DFT results

r²SCAN+rVV10 run on MgCd2TeO6 (P21/c) finished: crystal density = 6.91 g/cm3, E_compound − E_competing phases = -17 meV/atom, E_coh = 4.13 eV per atom
r²SCAN+rVV10 run on Ti-Ta-W compound TiTa6W (P4/mmm) finished: crystal density = 15.69 g/cm3, E_compound − E_competing phases = 32 meV/atom, E_coh = 7.92 eV per atom, N(EF) = 1.19 per eV per atom
r²SCAN run on sodium indium sulfide (NaInS2) (R-3m) finished: crystal density = 3.99 g/cm3, E_compound − E_competing phases = -72 meV/atom, E_coh = 3.45 eV per atom
r²SCAN+rVV10 run on LiCu5Be(BF4)F12 (P-1) finished: crystal density = 4.17 g/cm3, E_compound − E_competing phases = 27 meV/atom, E_coh = 4.32 eV per atom
r²SCAN+rVV10 run on lithium thallium lanthanum chloride (LiTl2LaCl6) (Fm-3m) finished: crystal density = 4.51 g/cm3, E_compound − E_competing phases = 93 meV/atom, E_coh = 3.83 eV per atom
r²SCAN+rVV10 run on cesium palladium phosphide (Cs2PdP2) (Cmcm) finished: crystal density = 4.85 g/cm3, E_compound − E_competing phases = 259 meV/atom, E_coh = 3.03 eV per atom, N(EF) = 0.63 per eV per atom
r²SCAN run on sodium zirconium nitride (NaZr3N4) (Pm-3m) finished: crystal density = 6.17 g/cm3, E_compound − E_competing phases = 112 meV/atom, E_coh = 6.24 eV per atom, N(EF) = 0.13 per eV per atom
r²SCAN+rVV10 run on Ti2AlN (P63/mmc) finished: crystal density = 4.37 g/cm3, E_coh = 5.92 eV per atom, N(EF) = 0.463 per eV per atom; vs observed: density 4.31 g/cm³ (H phase, 298 K, from X-ray lattice parameters)
r²SCAN run on Ra2Pd2Cd (Immm) finished: crystal density = 8.58 g/cm3, E_compound − E_competing phases = 33 meV/atom, E_coh = 2.88 eV per atom, N(EF) = 0.66 per eV per atom
GGA-PBEsol run on palladium titanium telluride (Pd2TiTe2) (P-4m2) finished: crystal density = 7.51 g/cm3
r²SCAN run on Ga2Si4O11 (P1) finished: crystal density = 3.05 g/cm3, E_coh = 5.98 eV per atom
r²SCAN+rVV10 run on K3Ti2O4F3 (Fmm2) finished: crystal density = 3.43 g/cm3, E_compound − E_competing phases = 51 meV/atom, E_coh = 5.36 eV per atom
r²SCAN+rVV10 run on 2H-NbS2 (P63/mmc) finished: crystal density = 4.45 g/cm3, E_compound − E_competing phases = -4 meV/atom; vs observed: density 4.41 g/cm³ (hexagonal)
r²SCAN+rVV10 run on NaBaSeF (P4/nmm) finished: crystal density = 4.50 g/cm3, E_compound − E_competing phases = 41 meV/atom, E_coh = 4.38 eV per atom
r²SCAN+rVV10 run on sodium niobium sulfide (NaNbS3) (Pna21) finished: crystal density = 3.45 g/cm3, E_coh = 4.54 eV per atom
r²SCAN run on lead(II) sulfate (P3221) finished: crystal density = 4.98 g/cm3, E_coh = 4.42 eV per atom; vs observed: PbSO4 (Pnma): cohesive energy 2390.4 kJ/mol (298 K); PbSO4 (anglesite, Pnma): density 6.324 g/cm³ (298 K, X-ray cell volume)
r²SCAN run on lithium manganese selenide (LiMnSe2) (P-3m1) finished: crystal density = 4.81 g/cm3, E_compound − E_competing phases = 10 meV/atom, E_coh = 3.48 eV per atom, N(EF) = 0.43 per eV per atom
GGA-PBEsol run on Li2Rh (P6/mmm) finished: crystal density = 4.97 g/cm3, N(EF) = 0.36 per eV per atom
r²SCAN run on scandium zirconium rhenium telluride (Sc3Zr3ReTe2) (P-62m) finished: crystal density = 7.03 g/cm3, E_coh = 5.22 eV per atom, N(EF) = 1.082 per eV per atom
r²SCAN run on vanadium rhodium silicide (V6RhSi) (Pm-3) finished: crystal density = 6.93 g/cm3, E_compound − E_competing phases = 23 meV/atom, E_coh = 5.18 eV per atom, N(EF) = 1.14 per eV per atom
r²SCAN run on Th2CoOsSi2 (Imm2) finished: crystal density = 10.56 g/cm3, E_coh = 6.31 eV per atom, N(EF) = 0.613 per eV per atom
GGA-PBEsol run on lithium silver telluride (Li4Ag2Te3) (P-3m1) finished: crystal density = 5.04 g/cm3
r²SCAN+rVV10 run on CsP4N7 (Pnma) finished: crystal density = 4.03 g/cm3, E_compound − E_competing phases = -26 meV/atom, E_coh = 4.74 eV per atom
r²SCAN+rVV10 run on chalcopyrite silver aluminum telluride finished: crystal density = 5.35 g/cm3, E_compound − E_competing phases = -32 meV/atom, E_coh = 3.38 eV per atom